{"formula": "aqueous Ge–Ge bond scission in the Ge model cluster GeF3–GeH3 by HF", "case": "3 additional explicit water molecules, 1 M etchant, associative mechanism", "xc": "ωB97M-V/C-PCM//B3LYP-D4", "remark": "this method missed its lab check; in ωB97M-V/SMD it lies below a neighboring minimum, so is no barrier from that side", "G(TS1) − G(separated reactants) for Ge–F bond formation with H transfer at 25 °C [kJ/mol]": 24.2}
{"formula": "Al adatom on Al-terminated D023 Al3Zr(112)", "case": "most stable bulk-truncated termination", "xc": "r2SCAN + transition-state theory with r2SCAN vibrations", "remark": "this method missed its lab check on pure metals' adatoms; may include the magnetism of the slab's underside", "log10 of the single-defect diffusivity in the [-110] direction in cm² s⁻¹ at 300 °C": -4.9, "log10 surface mass diffusivity δD [cm³/s], stoichiometric crystal, [-110] direction, 100 °C": -21.2, "log10 surface mass diffusivity δD [cm³/s], stoichiometric crystal, [-110] direction, 300 °C": -17.1, "log10 surface mass diffusivity δD [cm³/s], stoichiometric crystal, [-110] direction, 400 °C": -16.0}
{"formula": "WC-type tantalum mononitride", "case": "V_Ta-mediated Ga_Ta diffusion, path: the lowest for long-range travel within one plane", "xc": "PBEsol", "remark": "not checked against measurements", "E_mig [eV]": 3.10}
{"formula": "gaseous TiI", "case": "name: titanium monoiodide", "xc": "binary-encounter-Bethe (BEB) theory on Hartree-Fock orbitals with an ωB97M-V threshold", "remark": "not checked against measurements; Hartree-Fock's electronic state may differ from DFT's", "electron-impact ionization rate constant (Maxwellian EEDF, Te = 2 eV) [m³/s]": 1.4e-15, "electron-impact ionization rate constant (Maxwellian EEDF, Te = 3 eV) [m³/s]": 7.2e-15, "electron-impact ionization rate constant (Maxwellian EEDF, Te = 5 eV) [m³/s]": 3.1e-14, "electron-impact ionization rate constant (Maxwellian EEDF, Te = 10 eV) [m³/s]": 1.1e-13}
{"formula": "bare Mo(110)", "case": "reaction [C6H5N]H* + ZnEt2 → [C6H5N]ZnEt* + C2H6 (ZnEt2 = diethylzinc) at a full inhibitor layer of aniline (bound by aniline → C6H6N* + ½ H2; 2.6 per nm²), 1.54 nm² cell", "xc": "r2SCAN+rVV10", "Bader charge of the reacting N atom at the transition state [e]": -1.31, "Bader charge of the reacting H atom at the transition state [e]": 0.33, "Bader charge of the reacting Zn atom at the transition state [e]": 0.93, "Bader charge of the reacting C atom at the transition state [e]": -0.35}
{"formula": "amorphous InGaZnO4 with 6.9 OH per nm²", "case": "reaction [C6H6N]* + MoO2Cl2 → Cl* + [C6H6N]MoO2Cl at a full inhibitor layer of aniline (bound by aniline + OH* → C6H6N* + H2O; 4.3 per nm²), less one molecule per cell,, 1.16 nm² cell, gas at 10 Pa", "xc": "transition-state theory on optB88-vdW//r2SCAN+rVV10", "remark": "not checked against measurements; an unconfirmed saddle; in the adsorbed product the ligand only bridges to the surface; one patch of a glass that a learned potential made; the slab has a lower form; with estimated vibrations", "log10 of net reaction events per site per second at 250 °C, disregarding competing reactions": -4.7, "log10 of net reaction events per site per second at 400 °C, disregarding competing reactions": -2.6, "log10 of net reaction events per site per second at 550 °C, disregarding competing reactions": -1.2}
{"formula": "an adlayer of SiH3 on Si-terminated C54-TiSi2(111)", "case": "1.36 nm² cell", "xc": "optB88-vdW//rev-vdW-DF2", "remark": "not checked against measurements; the surface itself rearranges; at best metastable in rev-vdW-DF2", "average formation energy per adsorbate at a coverage of 8.8 nm⁻², relative to gas-phase SiH4 and H2 [eV]": -0.23}
{"formula": "β-Si3N4", "sg": "P63/m", "case": "Zr on Si's site, charge -1, spin 1/2, about Cs symmetry, nucleus: Zr with 5 N at 2.02 to 2.70 Å, part of the defect and with the most spin", "xc": "DD-PBE0 on HSE06 geometries", "net spin within the atom's Voronoi cell [electrons]": 0.490}
{"formula": "the gas-phase ion-pair formation e⁻ + PH2Cl → PH2⁺ + Cl⁻ + e⁻", "xc": "r2SCAN-D4//ωB97X-D3(BJ)", "remark": "not checked against measurements", "thermodynamic threshold energy at 0 K [eV]": 9.84}
{"formula": "F_O in amorphous In-Ga-Zn-O (In:Ga:Zn = 1:3:6)", "case": "q = +1, fluoride, d(F–Ga) = 1.91 Å, 1.92 Å", "xc": "r2SCAN", "remark": "a learned potential made the glass", "highest local vibrational mode frequency of the defect (harmonic, frozen host) [1/cm]": 457, "Bader effective charge of that F [e]": -0.79}
{"formula": "a free-standing (110) film of 8 cation layers cut from tetragonal (P42/nmc) HfO2", "case": "indexed on a 3.6 × 3.6 × 5.2 Å cell, with 2 × (O replaced by 2 F) on each face per 26 Å² cell", "xc": "r2SCAN+rVV10", "remark": "the same calculation in HSE06 missed its lab check; it may have no barrier to the lower form; only metastable; the k-mesh can miss a band edge", "ionisation energy I from bulk Ev at the face with higher E_vac [eV]": 8.19, "bulk-referenced ionization potential on the side with the lower vacuum level [eV]": 8.16}
{"formula": "orthorhombic PtSi (platinum silicide)", "sg": "Pnma", "case": "glide by [100] on the (010) slip plane, interplanar spacing at the slip plane 1.80 Å, lattice parameters b < a < c", "xc": "LDA on r2SCAN geometries", "remark": "not checked against measurements", "unstable SFE with out-of-plane relaxation only [mJ/m²]": 1876}